First-principles data

formula; symmetry; theory; result
Tb3In5S12; P2_1/m, No. 11; r²SCAN; "electron m* (∥ b) 0.53 m_e; conduction-band effective mass along the [10−1] axis 0.67 m_e; effective electron mass at 26° to the a* axis 6.9 m_e"
Rb2CuBr7; I4/mmm, No. 139; r²SCAN+rVV10; in-plane (ab) electron effective mass 0.17 m_e
KGeH; P2_1/m, No. 11; r²SCAN+rVV10; "electron m* (∥ b) 0.084 m_e; effective electron mass at 12° to the ab-plane normal 0.22 m_e; electron effective mass at 12° from the a axis 2.2 m_e"
Ge(N2H6)F6·H2O; Pnma, No. 62; r²SCAN+rVV10; "electron m* (∥ b) 0.68 m_e; me* along a 0.70 m_e; c-axis electron effective mass 1.0 m_e"
LiSrSeBr; R-3m, No. 166; r²SCAN+rVV10; "in-plane (ab) electron effective mass 0.47 m_e; c-axis electron effective mass 1.1 m_e"
C12OBr10; P-1, No. 2; r²SCAN+rVV10; "effective electron mass at 19° to the b* axis 0.53 m_e; me* at 19° from [111] 0.66 m_e; me* at 13° from [10−1] 1.9 m_e"
rubidium beryllium phosphate; Pna2_1, No. 33; r²SCAN; "electron m* (∥ b) 0.51 m_e; c-axis electron effective mass 0.52 m_e; me* along a 0.56 m_e"
C12H14CdI2N2; C2/c, No. 15; r²SCAN+rVV10; "electron m* (∥ b) 0.73 m_e; effective electron mass at 13° to the ab-plane normal 9.2 m_e; electron effective mass at 13° from the a axis 18 m_e"
Li2BaHfCl8; C2/m, No. 12; r²SCAN+rVV10; "c-axis electron effective mass 1.9 m_e; electron m* (∥ b) 2.4 m_e; me* (⊥ bc) 14 m_e"
C10H11Cl2N3Pd; P-1, No. 2; r²SCAN+rVV10; "me* at 17° from [101] 6.0 m_e; effective electron mass at 9° to the b* axis 19 m_e; electron effective mass at 21° from the a axis 33 m_e"
TlCrRuO6; P312, No. 149; r²SCAN; "in-plane (ab) electron effective mass 2.8 m_e; c-axis electron effective mass 2.8 m_e"
RhRuF6; R-3, No. 148; r²SCAN; in-plane (ab) electron effective mass 24 m_e
PaBr3Cl; Cmcm; r²SCAN+rVV10; "me* along a 37 m_e; electron m* (∥ b) 39 m_e; c-axis electron effective mass 45 m_e"
CsCuS; Cmcm; r²SCAN+rVV10; "c-axis electron effective mass 0.18 m_e; me* along a 0.89 m_e; electron m* (∥ b) 0.98 m_e"
Ba2ScWO6; C2/m, No. 12; r²SCAN+U; "electron effective mass at 5° from the a axis 1.3 m_e; effective electron mass at 5° to the ab-plane normal 2.6 m_e; electron m* (∥ b) 3.6 m_e"
PbMn3(PO4)3; Imma, No. 74; r²SCAN+U; "me* along a 0.77 m_e; c-axis electron effective mass 1.0 m_e"
MgInAlS4; I-4, No. 82; r²SCAN; "in-plane (ab) electron effective mass 0.31 m_e; c-axis electron effective mass 0.40 m_e"
Fe2VO3(PO4); Cm, No. 8; r²SCAN+U; "electron m* (∥ b) 3.8 m_e; electron effective mass at 4° from the a axis 7.8 m_e; effective electron mass at 4° to the ab-plane normal 40 m_e"
CsGdZnO3; Cmcm, No. 63; r²SCAN; "c-axis electron effective mass 0.37 m_e; me* along a 0.39 m_e; electron m* (∥ b) 0.41 m_e"
SnV3O8; Cm; r²SCAN+U; "effective electron mass at 2° to the ab-plane normal 3.0 m_e; electron m* (∥ b) 3.9 m_e; electron effective mass at 2° from the a axis 19 m_e"
NaAlAs2O7; P2_1/c, No. 14; r²SCAN; "electron effective mass along a direction 10° from [001] 0.43 m_e; effective electron mass at 10° to the a* axis 0.48 m_e; electron m* (∥ b) 0.53 m_e"
AuNpCl6; P-1; r²SCAN+rVV10; electron effective mass at 15° from the a axis 26 m_e
Sr2(NO3)(OH)3; P-62m; r²SCAN; "in-plane (ab) electron effective mass 3.2 m_e; c-axis electron effective mass 2.9 m_e"
ZnPtPuO6; P-31c, No. 163; r²SCAN; in-plane (ab) electron effective mass 27 m_e